the gas-phase reaction Ni(tmeda)Cl2 → NiCl2 + tmeda, tmeda: tetramethylethylenediamine | ωB97M-V//PBE0-D3(BJ) (remark: not checked against measurements; unsure, as CCSD(T) disagrees) | heat of reaction, ΔH, at 298 K: 231.9 kJ mol⁻¹
homogeneous gas reaction in which SnCl4 and AlH3 swap ligands to yield SnHCl3 and AlH2Cl | CCSD(T)//ωB97X-D3(BJ) (remark: not checked against measurements) | reaction enthalpy ΔHr (298 K): -92.9 kJ mol⁻¹
gas-phase reaction Al(C2H5)2Cp → AlCp + CH3CH2CH2CH3 | rev-vdW-DF2//PBE0-D3(BJ) (remark: not checked against measurements) | heat of reaction, ΔH, at 298 K: 5.0 kJ mol⁻¹
gas-phase reaction vtms → Si(CH2)(CH3)2 + C2H4, vtms: vinyltrimethylsilane, SiC5H12 | rev-vdW-DF2//PBE0-D3(BJ) (remark: not checked against measurements) | heat of reaction, ΔH, at 298 K: 204.8 kJ mol⁻¹